Relaxed structures from a DFT study of the La adatom on Si-terminated ThSi2-type LaSi2(101)

They can include metastable forms and reference structures, such as a clean host or a free molecule. Learned potentials proposed many of the starting structures, and made any amorphous part.

A slab (La26Si60), relaxed in r2SCAN with the first 35 atoms held:
86
Lattice="10.941 -7.189 0 10.941 7.189 0 0 0 26" pbc="T T F"
La 2.188 -0.597 6.5
La 6.565 -0.597 6.5
La 10.941 -0.597 6.5
La 15.317 -0.597 6.5
La 19.694 -0.597 6.5
Si 10.941 -5.637 7.187
Si 4.376 1.552 7.187
Si 8.753 1.552 7.187
Si 13.129 1.552 7.187
Si 17.506 1.552 7.187
Si 6.565 -3.413 7.898
Si 10.941 -3.413 7.898
Si 15.317 -3.413 7.898
Si 8.753 3.776 7.898
Si 13.129 3.776 7.898
Si 4.376 -2.376 8.229
Si 8.753 -2.376 8.229
Si 13.129 -2.376 8.229
Si 17.506 -2.376 8.229
Si 10.941 4.814 8.229
Si 4.376 -0.151 8.94
Si 8.753 -0.151 8.94
Si 13.129 -0.151 8.94
Si 17.506 -0.151 8.94
Si 10.941 7.038 8.94
La 8.753 -5.191 9.627
La 13.129 -5.191 9.627
La 6.565 1.998 9.627
La 10.941 1.998 9.627
La 15.317 1.998 9.627
La 6.565 -1.929 10.669
La 10.941 -1.929 10.669
La 15.317 -1.929 10.669
La 8.753 5.26 10.669
La 13.129 5.26 10.669
Si 10.944 -6.917 11.306
Si 4.377 0.271 11.317
Si 8.759 0.293 11.308
Si 13.13 0.283 11.317
Si 17.494 0.282 11.307
Si 10.954 -4.693 12.021
Si 4.382 2.493 12.057
Si 8.761 2.506 12.062
Si 13.135 2.503 12.069
Si 17.486 2.498 12.061
Si 8.746 -3.71 12.388
Si 13.146 -3.688 12.395
Si 6.562 3.517 12.401
Si 10.95 3.505 12.385
Si 15.31 3.526 12.419
Si 8.757 -1.485 13.02
Si 13.12 -1.472 13.065
Si 17.482 -1.453 13.056
Si 4.409 -1.44 13.106
Si 10.956 5.721 13.053
La 6.606 0.718 13.639
La 19.683 0.693 13.639
La 2.218 0.705 13.669
La 10.947 0.711 13.661
La 15.271 0.698 13.678
La 10.957 -3.258 14.744
La 6.515 -3.213 14.879
La 15.35 -3.203 14.924
La 13.146 4.034 14.913
La 8.732 4.057 14.863
Si 8.803 -1.097 15.375
Si 13.101 -1.072 15.497
Si 17.479 -1.055 15.503
Si 10.914 6.104 15.473
Si 4.355 -1.058 15.614
Si 10.92 -6.012 15.894
Si 8.906 1.188 15.987
Si 17.521 1.196 15.98
Si 4.342 1.192 16.071
Si 13.023 1.165 16.08
Si 6.654 -0.468 16.537
Si 10.982 2.286 16.489
Si 6.625 2.031 16.554
Si 15.298 1.967 16.635
Si 8.78 -5.24 16.71
Si 13.038 -5.243 16.733
Si 2.081 -0.452 16.685
Si 15.304 -0.443 16.68
Si 19.688 -0.449 16.669
La 10.832 -0.4 17.616
Si 7.921 0.775 18.17

A slab (La26Si60), relaxed in r2SCAN with the first 35 atoms held:
86
Lattice="10.941 -7.189 0 10.941 7.189 0 0 0 26" pbc="T T F"
La 2.188 -0.597 6.5
La 6.565 -0.597 6.5
La 10.941 -0.597 6.5
La 15.317 -0.597 6.5
La 19.694 -0.597 6.5
Si 10.941 -5.637 7.187
Si 4.376 1.552 7.187
Si 8.753 1.552 7.187
Si 13.129 1.552 7.187
Si 17.506 1.552 7.187
Si 6.565 -3.413 7.898
Si 10.941 -3.413 7.898
Si 15.317 -3.413 7.898
Si 8.753 3.776 7.898
Si 13.129 3.776 7.898
Si 4.376 -2.376 8.229
Si 8.753 -2.376 8.229
Si 13.129 -2.376 8.229
Si 17.506 -2.376 8.229
Si 10.941 4.814 8.229
Si 4.376 -0.151 8.94
Si 8.753 -0.151 8.94
Si 13.129 -0.151 8.94
Si 17.506 -0.151 8.94
Si 10.941 7.038 8.94
La 8.753 -5.191 9.627
La 13.129 -5.191 9.627
La 6.565 1.998 9.627
La 10.941 1.998 9.627
La 15.317 1.998 9.627
La 6.565 -1.929 10.669
La 10.941 -1.929 10.669
La 15.317 -1.929 10.669
La 8.753 5.26 10.669
La 13.129 5.26 10.669
Si 10.944 -6.917 11.306
Si 4.377 0.271 11.317
Si 8.759 0.293 11.308
Si 13.13 0.283 11.317
Si 17.494 0.282 11.307
Si 10.954 -4.693 12.02
Si 4.382 2.494 12.058
Si 8.761 2.506 12.062
Si 13.135 2.502 12.069
Si 17.486 2.498 12.062
Si 8.746 -3.71 12.388
Si 13.146 -3.688 12.395
Si 6.562 3.517 12.4
Si 10.951 3.505 12.385
Si 15.31 3.526 12.42
Si 8.757 -1.485 13.019
Si 13.12 -1.472 13.065
Si 17.482 -1.452 13.056
Si 4.408 -1.44 13.107
Si 10.957 5.721 13.053
La 6.606 0.718 13.638
La 19.683 0.693 13.639
La 2.218 0.705 13.67
La 10.948 0.711 13.661
La 15.271 0.697 13.677
La 10.956 -3.257 14.743
La 6.514 -3.214 14.88
La 15.351 -3.203 14.923
La 13.147 4.033 14.914
La 8.732 4.057 14.863
Si 8.802 -1.097 15.374
Si 13.101 -1.073 15.498
Si 17.48 -1.054 15.504
Si 10.913 6.104 15.474
Si 4.354 -1.057 15.613
Si 10.92 -6.012 15.895
Si 8.906 1.189 15.986
Si 17.521 1.197 15.981
Si 4.34 1.192 16.073
Si 13.022 1.164 16.081
Si 6.654 -0.467 16.536
Si 10.981 2.285 16.491
Si 6.624 2.031 16.551
Si 15.297 1.97 16.63
Si 8.78 -5.237 16.708
Si 13.036 -5.244 16.738
Si 2.079 -0.453 16.686
Si 15.305 -0.441 16.681
Si 19.686 -0.447 16.671
La 10.83 -0.401 17.616
Si 7.919 0.778 18.169

A slab (La26Si60), relaxed in r2SCAN with the first 35 atoms held:
86
Lattice="10.941 -7.189 0 10.941 7.189 0 0 0 26" pbc="T T F"
La 2.188 -0.597 6.5
La 6.565 -0.597 6.5
La 10.941 -0.597 6.5
La 15.317 -0.597 6.5
La 19.694 -0.597 6.5
Si 10.941 -5.637 7.187
Si 4.376 1.552 7.187
Si 8.753 1.552 7.187
Si 13.129 1.552 7.187
Si 17.506 1.552 7.187
Si 6.565 -3.413 7.898
Si 10.941 -3.413 7.898
Si 15.317 -3.413 7.898
Si 8.753 3.776 7.898
Si 13.129 3.776 7.898
Si 4.376 -2.376 8.229
Si 8.753 -2.376 8.229
Si 13.129 -2.376 8.229
Si 17.506 -2.376 8.229
Si 10.941 4.814 8.229
Si 4.376 -0.151 8.94
Si 8.753 -0.151 8.94
Si 13.129 -0.151 8.94
Si 17.506 -0.151 8.94
Si 10.941 7.038 8.94
La 8.753 -5.191 9.627
La 13.129 -5.191 9.627
La 6.565 1.998 9.627
La 10.941 1.998 9.627
La 15.317 1.998 9.627
La 6.565 -1.929 10.669
La 10.941 -1.929 10.669
La 15.317 -1.929 10.669
La 8.753 5.26 10.669
La 13.129 5.26 10.669
Si 10.942 -6.92 11.303
Si 4.387 0.28 11.311
Si 8.749 0.282 11.309
Si 13.131 0.271 11.319
Si 17.5 0.277 11.309
Si 10.938 -4.689 12.021
Si 13.132 2.496 12.045
Si 4.393 2.496 12.068
Si 8.753 2.501 12.064
Si 17.486 2.494 12.065
Si 8.734 -3.695 12.387
Si 13.141 -3.694 12.391
Si 6.571 3.512 12.413
Si 10.951 3.499 12.391
Si 15.311 3.513 12.419
Si 4.391 -1.45 13.065
Si 8.748 -1.478 13.059
Si 13.122 -1.487 13.072
Si 17.493 -1.452 13.066
Si 10.948 5.716 13.061
La 10.927 0.695 13.642
La 19.677 0.692 13.649
La 2.199 0.691 13.652
La 6.612 0.694 13.68
La 15.285 0.7 13.676
La 10.911 -3.263 14.742
La 6.541 -3.202 14.933
La 15.391 -3.217 14.917
La 8.74 4.022 14.906
La 13.167 4.029 14.957
Si 13.143 -1.161 15.49
Si 4.417 -1.051 15.515
Si 8.782 -1.075 15.484
Si 17.509 -1.053 15.53
Si 10.947 6.11 15.489
Si 13.027 1.141 15.812
Si 10.948 -6.011 15.916
Si 4.365 1.196 15.995
Si 17.503 1.199 16.008
Si 8.885 1.166 16.14
Si 10.99 2.313 16.364
Si 6.592 1.98 16.608
Si 15.229 1.982 16.627
Si 8.797 -5.216 16.659
Si 13.1 -5.24 16.716
Si 2.218 -0.446 16.674
Si 6.612 -0.433 16.685
Si 15.373 -0.439 16.693
Si 19.744 -0.432 16.677
La 11.047 -0.412 17.586
Si 12.78 2.037 17.973

A slab (La26Si60), relaxed in r2SCAN with the first 35 atoms held:
86
Lattice="10.941 -7.189 0 10.941 7.189 0 0 0 26" pbc="T T F"
La 2.188 -0.597 6.5
La 6.565 -0.597 6.5
La 10.941 -0.597 6.5
La 15.317 -0.597 6.5
La 19.694 -0.597 6.5
Si 10.941 -5.637 7.187
Si 4.376 1.552 7.187
Si 8.753 1.552 7.187
Si 13.129 1.552 7.187
Si 17.506 1.552 7.187
Si 6.565 -3.413 7.898
Si 10.941 -3.413 7.898
Si 15.317 -3.413 7.898
Si 8.753 3.776 7.898
Si 13.129 3.776 7.898
Si 4.376 -2.376 8.229
Si 8.753 -2.376 8.229
Si 13.129 -2.376 8.229
Si 17.506 -2.376 8.229
Si 10.941 4.814 8.229
Si 4.376 -0.151 8.94
Si 8.753 -0.151 8.94
Si 13.129 -0.151 8.94
Si 17.506 -0.151 8.94
Si 10.941 7.038 8.94
La 8.753 -5.191 9.627
La 13.129 -5.191 9.627
La 6.565 1.998 9.627
La 10.941 1.998 9.627
La 15.317 1.998 9.627
La 6.565 -1.929 10.669
La 10.941 -1.929 10.669
La 15.317 -1.929 10.669
La 8.753 5.26 10.669
La 13.129 5.26 10.669
Si 10.932 -6.916 11.322
Si 4.376 0.29 11.307
Si 8.761 0.273 11.322
Si 13.122 0.283 11.312
Si 17.512 0.283 11.312
Si 4.376 2.51 12.048
Si 10.932 -4.689 12.059
Si 8.762 2.5 12.059
Si 13.118 2.503 12.057
Si 17.517 2.503 12.057
Si 8.757 -3.672 12.422
Si 13.122 -3.68 12.4
Si 6.572 3.509 12.4
Si 10.937 3.517 12.422
Si 15.317 3.486 12.403
Si 4.376 -1.473 13.005
Si 8.741 -1.457 13.106
Si 13.109 -1.462 13.055
Si 17.526 -1.462 13.056
Si 10.953 5.732 13.106
La 2.186 0.714 13.647
La 6.567 0.714 13.647
La 15.317 0.693 13.646
La 10.918 0.709 13.678
La 19.716 0.709 13.679
La 15.317 -3.136 14.849
La 6.567 -3.197 14.864
La 10.929 -3.179 14.912
La 8.766 4.01 14.912
La 13.126 3.992 14.864
Si 4.376 -1.091 15.482
Si 13.13 -1.081 15.497
Si 17.505 -1.081 15.497
Si 8.767 -1.067 15.609
Si 10.927 6.122 15.609
Si 4.377 1.212 15.735
Si 13.145 1.183 15.928
Si 17.489 1.183 15.928
Si 10.93 -5.989 16.039
Si 8.764 1.2 16.038
Si 2.243 -0.452 16.637
Si 6.51 -0.451 16.637
Si 8.707 -5.233 16.729
Si 13.199 -5.229 16.688
Si 15.317 -0.457 16.672
Si 11.001 -0.441 16.709
Si 19.634 -0.442 16.709
Si 15.317 1.94 16.714
Si 6.495 1.96 16.689
Si 10.986 1.956 16.728
La 4.376 0.657 18.505

A slab (La26Si60), relaxed in r2SCAN with the first 35 atoms held:
86
Lattice="10.941 -7.189 0 10.941 7.189 0 0 0 26" pbc="T T F"
La 2.188 -0.597 6.5
La 6.565 -0.597 6.5
La 10.941 -0.597 6.5
La 15.317 -0.597 6.5
La 19.694 -0.597 6.5
Si 10.941 -5.637 7.187
Si 4.376 1.552 7.187
Si 8.753 1.552 7.187
Si 13.129 1.552 7.187
Si 17.506 1.552 7.187
Si 6.565 -3.413 7.898
Si 10.941 -3.413 7.898
Si 15.317 -3.413 7.898
Si 8.753 3.776 7.898
Si 13.129 3.776 7.898
Si 4.376 -2.376 8.229
Si 8.753 -2.376 8.229
Si 13.129 -2.376 8.229
Si 17.506 -2.376 8.229
Si 10.941 4.814 8.229
Si 4.376 -0.151 8.94
Si 8.753 -0.151 8.94
Si 13.129 -0.151 8.94
Si 17.506 -0.151 8.94
Si 10.941 7.038 8.94
La 8.753 -5.191 9.627
La 13.129 -5.191 9.627
La 6.565 1.998 9.627
La 10.941 1.998 9.627
La 15.317 1.998 9.627
La 6.565 -1.929 10.669
La 10.941 -1.929 10.669
La 15.317 -1.929 10.669
La 8.753 5.26 10.669
La 13.129 5.26 10.669
Si 10.944 -6.913 11.303
Si 4.372 0.268 11.316
Si 8.762 0.26 11.299
Si 13.116 0.292 11.316
Si 17.499 0.282 11.309
Si 10.943 -4.681 12.015
Si 4.396 2.484 12.078
Si 8.757 2.467 12.098
Si 13.118 2.505 12.079
Si 17.499 2.512 12.058
Si 8.748 -3.663 12.395
Si 13.143 -3.688 12.392
Si 6.573 3.516 12.39
Si 10.934 3.489 12.412
Si 15.313 3.527 12.407
Si 13.121 -1.465 13.033
Si 10.939 5.714 13.046
Si 17.505 -1.457 13.072
Si 4.392 -1.448 13.108
Si 8.768 -1.447 13.091
La 6.607 0.687 13.633
La 19.693 0.709 13.628
La 2.191 0.704 13.65
La 10.91 0.689 13.748
La 15.29 0.709 13.66
La 10.945 -3.22 14.733
La 6.542 -3.159 14.852
La 15.366 -3.174 14.906
La 13.153 4.064 14.931
La 8.712 4.01 14.955
Si 13.143 -1.052 15.427
Si 17.482 -1.03 15.515
Si 10.909 6.116 15.461
Si 4.366 -1.014 15.635
Si 8.821 -1.11 15.743
Si 10.914 -5.994 15.865
Si 17.558 1.232 15.947
Si 13.091 1.203 15.985
Si 4.312 1.248 16.12
Si 8.936 1.199 16.347
Si 6.558 2.143 16.377
Si 19.689 -0.444 16.649
Si 6.539 -0.26 16.581
Si 15.344 2.007 16.603
Si 11.064 2.284 16.572
Si 8.792 -5.238 16.749
Si 13.022 -5.189 16.699
Si 2.067 -0.407 16.696
Si 15.216 -0.396 16.697
La 11.166 -0.432 17.72
Si 8.307 -0.424 18.116

A slab (La26Si60), relaxed in r2SCAN with the first 35 atoms held:
86
Lattice="10.941 -7.189 0 10.941 7.189 0 0 0 26" pbc="T T F"
La 2.188 -0.597 6.5
La 6.565 -0.597 6.5
La 10.941 -0.597 6.5
La 15.317 -0.597 6.5
La 19.694 -0.597 6.5
Si 10.941 -5.637 7.187
Si 4.376 1.552 7.187
Si 8.753 1.552 7.187
Si 13.129 1.552 7.187
Si 17.506 1.552 7.187
Si 6.565 -3.413 7.898
Si 10.941 -3.413 7.898
Si 15.317 -3.413 7.898
Si 8.753 3.776 7.898
Si 13.129 3.776 7.898
Si 4.376 -2.376 8.229
Si 8.753 -2.376 8.229
Si 13.129 -2.376 8.229
Si 17.506 -2.376 8.229
Si 10.941 4.814 8.229
Si 4.376 -0.151 8.94
Si 8.753 -0.151 8.94
Si 13.129 -0.151 8.94
Si 17.506 -0.151 8.94
Si 10.941 7.038 8.94
La 8.753 -5.191 9.627
La 13.129 -5.191 9.627
La 6.565 1.998 9.627
La 10.941 1.998 9.627
La 15.317 1.998 9.627
La 6.565 -1.929 10.669
La 10.941 -1.929 10.669
La 15.317 -1.929 10.669
La 8.753 5.26 10.669
La 13.129 5.26 10.669
Si 10.934 -6.906 11.312
Si 4.383 0.283 11.312
Si 8.744 0.273 11.322
Si 13.129 0.29 11.307
Si 17.514 0.273 11.322
Si 13.129 2.51 12.048
Si 10.93 -4.685 12.057
Si 4.387 2.504 12.057
Si 8.743 2.5 12.059
Si 17.515 2.5 12.059
Si 8.749 -3.671 12.422
Si 13.129 -3.702 12.403
Si 6.569 3.518 12.422
Si 10.933 3.509 12.399
Si 15.325 3.509 12.399
Si 13.129 -1.473 13.005
Si 4.397 -1.462 13.055
Si 8.765 -1.457 13.106
Si 17.494 -1.457 13.106
Si 10.92 5.727 13.055
La 2.188 0.692 13.647
La 10.938 0.714 13.647
La 15.32 0.714 13.647
La 6.587 0.709 13.678
La 19.671 0.709 13.679
La 13.129 4.053 14.848
La 6.578 -3.178 14.911
La 10.938 -3.196 14.865
La 15.321 -3.196 14.865
La 8.739 4.011 14.912
Si 4.375 -1.081 15.496
Si 13.129 -1.09 15.484
Si 10.941 6.107 15.496
Si 8.738 -1.066 15.61
Si 17.519 -1.066 15.61
Si 13.129 1.212 15.735
Si 10.957 -6.006 15.927
Si 4.359 1.184 15.927
Si 8.741 1.2 16.04
Si 17.517 1.2 16.039
Si 10.994 -0.451 16.638
Si 15.263 -0.45 16.638
Si 13.128 -5.251 16.717
Si 8.798 -5.233 16.728
Si 2.186 -0.459 16.672
Si 6.5 -0.441 16.709
Si 19.755 -0.442 16.709
Si 6.518 1.957 16.727
Si 11.011 1.961 16.688
Si 15.247 1.962 16.689
La 13.129 0.658 18.505

A slab (La26Si60), relaxed in r2SCAN with the first 35 atoms held:
86
Lattice="10.941 -7.189 0 10.941 7.189 0 0 0 26" pbc="T T F"
La 2.188 -0.597 6.5
La 6.565 -0.597 6.5
La 10.941 -0.597 6.5
La 15.317 -0.597 6.5
La 19.694 -0.597 6.5
Si 10.941 -5.637 7.187
Si 4.376 1.552 7.187
Si 8.753 1.552 7.187
Si 13.129 1.552 7.187
Si 17.506 1.552 7.187
Si 6.565 -3.413 7.898
Si 10.941 -3.413 7.898
Si 15.317 -3.413 7.898
Si 8.753 3.776 7.898
Si 13.129 3.776 7.898
Si 4.376 -2.376 8.229
Si 8.753 -2.376 8.229
Si 13.129 -2.376 8.229
Si 17.506 -2.376 8.229
Si 10.941 4.814 8.229
Si 4.376 -0.151 8.94
Si 8.753 -0.151 8.94
Si 13.129 -0.151 8.94
Si 17.506 -0.151 8.94
Si 10.941 7.038 8.94
La 8.753 -5.191 9.627
La 13.129 -5.191 9.627
La 6.565 1.998 9.627
La 10.941 1.998 9.627
La 15.317 1.998 9.627
La 6.565 -1.929 10.669
La 10.941 -1.929 10.669
La 15.317 -1.929 10.669
La 8.753 5.26 10.669
La 13.129 5.26 10.669
Si 10.94 -6.911 11.313
Si 4.377 0.278 11.313
Si 8.737 0.291 11.305
Si 13.129 0.316 11.292
Si 17.521 0.291 11.304
Si 10.919 -4.683 12.043
Si 4.399 2.506 12.043
Si 8.762 2.504 12.085
Si 13.129 2.509 12.118
Si 17.497 2.504 12.085
Si 8.726 -3.676 12.409
Si 13.129 -3.712 12.351
Si 6.592 3.513 12.41
Si 10.942 3.526 12.42
Si 15.317 3.526 12.42
Si 13.129 -1.483 12.939
Si 8.716 -1.447 13.036
Si 17.543 -1.447 13.036
Si 4.357 -1.445 13.077
Si 10.961 5.744 13.077
La 10.93 0.696 13.631
La 15.329 0.696 13.63
La 2.188 0.746 13.674
La 6.554 0.723 13.682
La 19.705 0.723 13.682
La 10.901 -3.158 14.763
La 15.358 -3.158 14.763
La 6.495 -3.176 14.956
La 13.129 3.904 14.992
La 8.823 4.013 14.957
Si 13.13 -0.979 15.208
Si 8.689 -1.056 15.476
Si 17.569 -1.056 15.475
Si 4.288 -1.011 15.529
Si 11.03 6.178 15.529
Si 10.952 -5.936 15.988
Si 4.365 1.253 15.988
Si 8.706 1.169 16.1
Si 17.552 1.169 16.1
Si 13.13 1.01 16.437
Si 10.91 2.043 16.444
Si 15.348 2.044 16.443
Si 13.129 -4.99 16.616
Si 10.824 -0.403 16.63
Si 15.436 -0.402 16.631
Si 8.787 -5.193 16.741
Si 6.472 -0.413 16.712
Si 19.789 -0.413 16.712
Si 6.53 1.995 16.742
Si 2.19 -0.269 16.802
La 13.13 -1.903 17.907

A slab (La26Si60), relaxed in r2SCAN with the first 35 atoms held:
86
Lattice="10.941 -7.189 0 10.941 7.189 0 0 0 26" pbc="T T F"
La 2.188 -0.597 6.5
La 6.565 -0.597 6.5
La 10.941 -0.597 6.5
La 15.317 -0.597 6.5
La 19.694 -0.597 6.5
Si 10.941 -5.637 7.187
Si 4.376 1.552 7.187
Si 8.753 1.552 7.187
Si 13.129 1.552 7.187
Si 17.506 1.552 7.187
Si 6.565 -3.413 7.898
Si 10.941 -3.413 7.898
Si 15.317 -3.413 7.898
Si 8.753 3.776 7.898
Si 13.129 3.776 7.898
Si 4.376 -2.376 8.229
Si 8.753 -2.376 8.229
Si 13.129 -2.376 8.229
Si 17.506 -2.376 8.229
Si 10.941 4.814 8.229
Si 4.376 -0.151 8.94
Si 8.753 -0.151 8.94
Si 13.129 -0.151 8.94
Si 17.506 -0.151 8.94
Si 10.941 7.038 8.94
La 8.753 -5.191 9.627
La 13.129 -5.191 9.627
La 6.565 1.998 9.627
La 10.941 1.998 9.627
La 15.317 1.998 9.627
La 6.565 -1.929 10.669
La 10.941 -1.929 10.669
La 15.317 -1.929 10.669
La 8.753 5.26 10.669
La 13.129 5.26 10.669
Si 10.939 -6.908 11.318
Si 4.376 0.254 11.31
Si 8.755 0.281 11.318
Si 13.13 0.291 11.314
Si 17.504 0.291 11.314
Si 4.376 2.487 11.962
Si 10.924 -4.688 12.056
Si 8.77 2.501 12.056
Si 13.134 2.505 12.085
Si 17.5 2.505 12.085
Si 8.741 -3.669 12.43
Si 13.098 -3.681 12.351
Si 6.596 3.508 12.351
Si 10.953 3.52 12.43
Si 15.317 3.506 12.454
Si 13.091 -1.459 13.031
Si 17.544 -1.459 13.031
Si 4.376 -1.448 13.086
Si 8.727 -1.447 13.079
Si 10.966 5.742 13.079
La 2.204 0.736 13.671
La 6.549 0.735 13.67
La 10.93 0.713 13.68
La 15.318 0.673 13.694
La 19.705 0.713 13.68
La 15.318 -3.158 14.51
La 6.546 -3.195 14.94
La 10.906 -3.161 14.876
La 8.787 4.028 14.876
La 13.148 3.994 14.94
Si 13.138 -1.16 15.492
Si 17.497 -1.16 15.491
Si 8.737 -1.06 15.533
Si 10.957 6.129 15.533
Si 4.376 -1.029 15.551
Si 4.376 1.307 15.942
Si 10.89 -5.978 15.998
Si 13.129 1.11 15.964
Si 17.506 1.11 15.964
Si 8.804 1.211 15.999
Si 15.317 -0.632 16.669
Si 2.187 -0.506 16.675
Si 6.564 -0.505 16.675
Si 11.001 -0.5 16.686
Si 19.633 -0.5 16.686
Si 8.694 -5.299 16.796
Si 13.074 -5.32 16.812
Si 15.317 1.778 16.829
Si 6.618 1.87 16.811
Si 11 1.89 16.797
La 15.316 -3.668 17.963

A slab (La26Si60), relaxed in r2SCAN with the first 35 atoms held:
86
Lattice="10.941 -7.189 0 10.941 7.189 0 0 0 26" pbc="T T F"
La 2.188 -0.597 6.5
La 6.565 -0.597 6.5
La 10.941 -0.597 6.5
La 15.317 -0.597 6.5
La 19.694 -0.597 6.5
Si 10.941 -5.637 7.187
Si 4.376 1.552 7.187
Si 8.753 1.552 7.187
Si 13.129 1.552 7.187
Si 17.506 1.552 7.187
Si 6.565 -3.413 7.898
Si 10.941 -3.413 7.898
Si 15.317 -3.413 7.898
Si 8.753 3.776 7.898
Si 13.129 3.776 7.898
Si 4.376 -2.376 8.229
Si 8.753 -2.376 8.229
Si 13.129 -2.376 8.229
Si 17.506 -2.376 8.229
Si 10.941 4.814 8.229
Si 4.376 -0.151 8.94
Si 8.753 -0.151 8.94
Si 13.129 -0.151 8.94
Si 17.506 -0.151 8.94
Si 10.941 7.038 8.94
La 8.753 -5.191 9.627
La 13.129 -5.191 9.627
La 6.565 1.998 9.627
La 10.941 1.998 9.627
La 15.317 1.998 9.627
La 6.565 -1.929 10.669
La 10.941 -1.929 10.669
La 15.317 -1.929 10.669
La 8.753 5.26 10.669
La 13.129 5.26 10.669
Si 10.94 -6.918 11.294
Si 4.384 0.284 11.302
Si 8.746 0.269 11.312
Si 13.137 0.301 11.308
Si 17.489 0.292 11.312
Si 10.948 -4.692 12.001
Si 4.418 2.497 12.068
Si 8.749 2.493 12.074
Si 13.109 2.502 12.083
Si 17.48 2.502 12.101
Si 8.739 -3.685 12.359
Si 13.178 -3.702 12.369
Si 6.579 3.525 12.431
Si 10.931 3.511 12.411
Si 15.287 3.493 12.431
Si 4.381 -1.454 13.038
Si 13.152 -1.474 12.988
Si 8.753 -1.495 13.095
Si 17.507 -1.431 13.052
Si 10.937 5.74 13.053
La 2.198 0.713 13.637
La 19.693 0.716 13.626
La 6.606 0.678 13.684
La 10.915 0.687 13.667
La 15.286 0.687 13.759
La 10.979 -3.25 14.699
La 15.357 -3.146 14.916
La 8.774 3.989 14.909
La 13.103 4.079 14.92
La 6.47 -3.166 14.973
Si 13.037 -1.043 15.334
Si 8.693 -1.121 15.516
Si 4.289 -1.002 15.452
Si 17.593 -0.987 15.474
Si 10.889 6.193 15.496
Si 12.965 1.229 15.941
Si 10.959 -5.952 16.027
Si 4.408 1.248 15.954
Si 8.864 1.092 16.169
Si 17.462 1.208 16.187
Si 8.758 -5.019 16.335
Si 10.905 2.22 16.529
Si 13.126 -5.145 16.616
Si 6.602 2.018 16.593
Si 15.196 2.069 16.611
Si 2.117 -0.368 16.682
Si 6.278 -0.366 16.772
Si 19.601 -0.294 16.771
Si 14.543 -0.209 17.097
Si 8.998 -2.833 17.187
La 11.054 -0.609 17.602

A slab (La26Si60), relaxed in r2SCAN with the first 35 atoms held:
86
Lattice="10.941 -7.189 0 10.941 7.189 0 0 0 26" pbc="T T F"
La 2.188 -0.597 6.5
La 6.565 -0.597 6.5
La 10.941 -0.597 6.5
La 15.317 -0.597 6.5
La 19.694 -0.597 6.5
Si 10.941 -5.637 7.187
Si 4.376 1.552 7.187
Si 8.753 1.552 7.187
Si 13.129 1.552 7.187
Si 17.506 1.552 7.187
Si 6.565 -3.413 7.898
Si 10.941 -3.413 7.898
Si 15.317 -3.413 7.898
Si 8.753 3.776 7.898
Si 13.129 3.776 7.898
Si 4.376 -2.376 8.229
Si 8.753 -2.376 8.229
Si 13.129 -2.376 8.229
Si 17.506 -2.376 8.229
Si 10.941 4.814 8.229
Si 4.376 -0.151 8.94
Si 8.753 -0.151 8.94
Si 13.129 -0.151 8.94
Si 17.506 -0.151 8.94
Si 10.941 7.038 8.94
La 8.753 -5.191 9.627
La 13.129 -5.191 9.627
La 6.565 1.998 9.627
La 10.941 1.998 9.627
La 15.317 1.998 9.627
La 6.565 -1.929 10.669
La 10.941 -1.929 10.669
La 15.317 -1.929 10.669
La 8.753 5.26 10.669
La 13.129 5.26 10.669
Si 10.94 -6.919 11.303
Si 4.382 0.277 11.309
Si 8.751 0.271 11.318
Si 13.133 0.282 11.31
Si 17.495 0.28 11.311
Si 10.944 -4.689 12.021
Si 8.75 2.496 12.045
Si 4.396 2.494 12.064
Si 13.129 2.501 12.064
Si 17.489 2.496 12.068
Si 8.741 -3.694 12.391
Si 13.148 -3.695 12.387
Si 6.571 3.513 12.419
Si 10.931 3.499 12.391
Si 15.311 3.512 12.413
Si 4.389 -1.452 13.067
Si 8.761 -1.487 13.072
Si 13.134 -1.478 13.059
Si 17.491 -1.45 13.065
Si 10.934 5.716 13.061
La 2.204 0.692 13.649
La 10.955 0.696 13.643
La 6.597 0.701 13.675
La 15.27 0.693 13.68
La 19.683 0.691 13.651
La 10.969 -3.263 14.743
La 6.492 -3.217 14.918
La 15.341 -3.201 14.932
La 13.142 4.022 14.906
La 8.715 4.029 14.959
Si 8.739 -1.159 15.49
Si 4.374 -1.053 15.531
Si 13.1 -1.076 15.484
Si 17.466 -1.05 15.516
Si 10.934 6.11 15.489
Si 8.854 1.143 15.815
Si 10.934 -6.011 15.915
Si 4.378 1.2 16.004
Si 17.516 1.196 15.997
Si 12.999 1.165 16.139
Si 10.895 2.312 16.362
Si 6.648 1.982 16.626
Si 15.289 1.981 16.607
Si 8.783 -5.236 16.709
Si 13.086 -5.217 16.661
Si 2.136 -0.433 16.676
Si 6.512 -0.439 16.692
Si 15.27 -0.433 16.686
Si 19.665 -0.443 16.677
La 10.836 -0.412 17.587
Si 9.111 2.041 17.974
